DFT results

## Cd3AsCl3 (space group Pnma)
r²SCAN+rVV10 results
hole mass (along b): 1.8 m_e
hole mass (along a): 3.5 m_e
hole mass (along c): 3.9 m_e

## cubic Ca₂As (space group Fm-3m, #225)
r²SCAN+rVV10 results
mean Bader basin volume (Ca): 16.5 Å³
mean Bader basin volume (As): 50.8 Å³

## orthorhombic Ba₂Sb₃ (space group Immm, #71)
r²SCAN+rVV10 results
reflectance (450 nm): 48 %
reflectance (550 nm): 47 %
reflectance (633 nm): 49 %
reflectance (650 nm): 49 %

## La2CuBi4 (space group P-4m2)
r²SCAN+rVV10 results
states at the Fermi level: 0.42 per eV per atom